Calculated properties

formula; case; functional; remark; result
clean Si(001)-2×1, with its top three layers of Ge; "reaction SiHCl3(g) → SiHCl2* + Cl* (dissociative adsorption; the two halves go to the two atoms of one dimer) at whichever two nearby dimer atoms give the lowest path (bare Ge and bare Ge), 2.36 nm² cell"; r2SCAN+rVV10; this method missed its lab check on barriers; "activation barrier relative to the adsorbed state 0.42 eV; apparent barrier referenced to separated reactants 0.00 eV; reverse barrier 1.62 eV; energetic span δE, max(Ej − Ei) with state j after state i 0.42 eV"
amorphous SiO2 with 4.1 OH per nm²; reaction O-H* + SiCl4 → O-SiCl3* + HCl, 1.45 nm² cell; optB88-vdW//r2SCAN+rVV10; "r2SCAN+rVV10 missed its lab check on barriers; one patch of a glass that a learned potential made; the adsorbed and transition states count from slightly different forms of the surface; the slab has a lower form"; activation energy from the adsorbed state 1.26 eV
Si(100)-(2×1), with one H on each dimer atom; "etch step (*Si)Si(OH)3 + H2O(g) → *SiH + Si(OH)4(g) (H2O breaking the last Si-Si back bond; once the site has reacted with 2 H2O), 1.18 nm² cell"; r2SCAN+rVV10; "this method missed its lab check on barriers; a higher saddle may lie on the way"; "activation barrier relative to the adsorbed state 1.38 eV; energy of the TS referenced to the separated reactants 0.91 eV; backward barrier from the adsorbed product state 2.40 eV"
amorphous Si₃N₄ surface bearing 4.3 fluorine atoms and 4.3 NH groups per square nanometer; "etch step (*N)2SiF2 + HF(g) → (*N)SiF3 + *NH (HF breaking the Si-N back bond; once the site has reacted with 1 HF), at the Si that starts bonded to F at 1.58, F at 1.58, N at 1.72 and N at 1.74 Å, whose 1.72 Å bond breaks, 1.16 nm² cell"; HSE06-D3(BJ)//r2SCAN+rVV10; "r2SCAN+rVV10 missed its lab check on barriers; its edge-sharing tetrahedra may be unusually reactive; one patch of a glass that a learned potential made; one site of one small amorphous model; the surface is metastable, as it has a lower form"; "activation barrier relative to the adsorbed reactants 1.16 eV; ΔE‡ measured from the separated reactants 0.76 eV; reverse barrier 1.69 eV"
O-terminated TiN(111) with 1 ML O on the sites of the next N layer and H on 1/3 of the O atoms; reaction O-H* + MoOF4 → O-MoOF3* + HF, 0.93 nm² cell; optB88-vdW//r2SCAN+rVV10; "r2SCAN+rVV10 missed its lab check on barriers; crowded by its periodic images; the adsorbed molecule is an ion"; activation energy from the adsorbed state 0.42 eV